First-principles data

Ni on C's site in 3C-SiC (space group F-43m) (charge +2, Ni relaxed off the site, like an interstitial beside a vacancy, no free-carrier scattering, 1e20 defects/cm³, 300 K, relaxation-time approximation) was studied in HSE06 (partly with r2SCAN force constants) + T-matrix and Boltzmann transport (remark: the same calculation in r2SCAN missed its lab check on dopants that give free carriers; the defect's scattering is probably a little low; may not be converged in the phonon mesh; from a small supercell, whose images affect the defect strongly), where its phonon frequency at 50% thermal conductivity accumulation equals 1.9 THz and its phonon MFP at 50% thermal conductivity accumulation equals 3700 nm.